According to hybrid DFT (HSE06), a vacancy on the oxygen sublattice (V_O) in monoclinic zirconium oxide (P21/c, No. 14) (charge -1, spin 1/2, on the O site with 4 Zr at a mean 2.21 Å, about C1 symmetry, nucleus: Zr with 6 O at 2.11 to 2.22 Å, 3.31 Å from the atom with the most spin) (remark: hardly checked against measurements for such a metal; much of the isotropic part may be the PAW potential's error; the isotropic part is numerically unsure by about 3 MHz; the orbital term is left out, and may be large; the isotropic part lacks core polarization) has a ⁹¹Zr Fermi contact term A_iso of 29.9 MHz.
According to hybrid DFT (HSE06), a native oxygen interstitial (O_i) in HZO (Pc, No. 7) (polar orthorhombic phase, Hf and Zr in alternate (001) planes, charge +1, spin 1/2, about C1 symmetry, nucleus: Zr with 7 O at 2.03 to 2.28 Å, 4.57 Å from the atom with the most spin) (remark: this charge is never the stable one; the isotropic part is numerically unsure by about 3 MHz; the isotropic part lacks core polarization) has a ⁹¹Zr Fermi contact term A_iso of -5.64 MHz.